Calculated properties

Formula; Symmetry; Theory; Result
Mg2CdO3; P-3m1; hybrid DFT (HSE06); computed smallest valence-to-conduction band separation at the same k-point 3.81 eV
MgGa(CN2)2(OH); P1; r2SCANh; "computed smallest valence-to-conduction band separation at the same k-point 4.20 eV; computed band gap with SOC 4.08 eV; crystallographic density Dx 3.04 g/cm^3; formation energy ΔEcp relative to the most competing phases 138 meV/atom"
Na2SnSbI; R3m; HSE06+D3; "computed smallest valence-to-conduction band separation at the same k-point 1.90 eV; crystallographic density Dx 4.60 g/cm^3"
ZnSi7As2; I-4m2; hybrid DFT (HSE06); "computed smallest valence-to-conduction band separation at the same k-point 0.73 eV; computed band gap with SOC 0.70 eV"